Simulation summary

- Al2O3(0001) (α phase, clean surface), ordered monolayer of the thiol C12H26S (R-SH → RS* + H*, R = dodecyl, H* on a surface anion), areal density 3.41 nm⁻², 2-molecule supercell: rev-vdW-DF2 number of gauche defects in the tails 0 per cell, mean number of surface anchoring bonds 1 per molecule, mean d(S_mol–Al_surf) 2.21 Å
- bare anatase TiO2(101), ordered monolayer of the thiol C18H38S (R-SH → RS* + H*, R = octadecyl, H* on a surface anion), 5.17 molecules per nm², 2 per cell: rev-vdW-DF2 (remark: not every molecule is bonded to the surface; protons moved, so the layer isn't quite the equation's product) number of gauche defects in the tails 0 per cell, mean number of surface anchoring bonds 0.5 per molecule, S–Ti adsorption bond length (S of the molecule, Ti of the surface) 2.70 Å